Simulation summary

Compound & System & Theory & Remark & Result \\
\hline
0.25 ML O(hcp)/Ru(0001)-(2×2) & surface Ru atom (bonded to 9 Ru, and to N and Si of the adsorbate; 1.2 Å below the adsorbate-free surface's top heavy atom) beside reacted SiH2(NEt2)2 (split into C8H20N2Si (on O and Ru) and 2 × H (on Ru)), at a coverage of 0.57/nm² & PBEsol ΔSCF on r2SCAN+rVV10 geometries & its lab check passed, but had no case like this; other products may be lower & Ru 3d5/2 binding energy (referenced to the Fermi level, calibrated to one measured line) 279.90 eV; ruthenium 3d5/2 core-electron binding energy shift (ΔCEBE) from the same level in the substrate -0.09 eV \\
bare amorphous Al2O3 & Ru atom (bonded to 10 C, and to Al of the surface) of intact adsorbed RuCp2, coverage 0.90 per nm² & PBEsol ΔSCF on r2SCAN+rVV10 geometries & its lab check passed, but had no case like this; one small patch, and a learned potential made the glass; its calibration, in a metal, may not carry over; a bond of the surface opens; less sure for a transition metal in a compound & Ru 3d5/2 core-level binding energy (CLBE, from the surface's pre-adsorption vacuum level, aligned to one measured peak) 287.81 eV \\
bare Ir(111) & Ru atom (in C7H9Ru; bonded to 5 C, and to 4 Ir of the surface) of the adsorbed product of the step Ru(EtCp)2 → Ru(EtCp)* + EtCp*, coverage 0.98 per nm² & r2SCAN ΔSCF on r2SCAN+rVV10 geometries & its lab check passed, but had no case like this; its calibration, in a metal, may not carry over; the product may have lower forms; less sure for a transition metal in a compound & Ru 3d5/2 binding energy (referenced to the Fermi level, calibrated to one measured line) 279.70 eV \\
RuAl(110) (clean surface) & surface Ru atom (bonded to 6 Al and 4 Ru, and to 2 C and Co of the adsorbate; 0.2 Å above the adsorbate-free surface's top heavy atom; one of 2 alike) beside intact adsorbed CoCp2, at a coverage of 1.00/nm² & RPBE ΔSCF on r2SCAN+rVV10 geometries & its lab check passed, but had no case like this; partly dissociated, with a bond stretched by over 18%; may be in another magnetic state; its calibration, in a metal, may not carry over; at best metastable, as a reacted form is lower & Ru 3d5/2 binding energy (referenced to the Fermi level, calibrated to one measured line) 279.05 eV \\
(101) face of alpha-cristobalite SiO$_{2}$ carrying 4.9 hydroxyls per square nanometre as single silanols & Ru atom (in HORu; bonded to O, and to 2 O of the surface) of the adsorbed product of the step O-Ru(EtCp)* + H2O + H2O → O-Ru(OH)* + EtCpH + H2O (earlier: Ru(EtCp)(dmpd) binds at O-H and loses dmpd as Hdmpd; dmpd = 2,4-dimethylpentadienyl), at a coverage of 0.61/nm² & HSE06 ΔSCF on r2SCAN+rVV10 geometries & its lab check passed, but had no case like this; its calibration, in a metal, may not carry over; the product may have lower forms; less sure, as electrons probably drifted into a level that the hole pulls down; about the mean of a spin-split line; functionals disagree widely; less sure for a transition metal in a compound & Ru 3d5/2 core-level binding energy (CLBE, from the surface's pre-adsorption vacuum level, aligned to one measured peak) 289.43 eV \\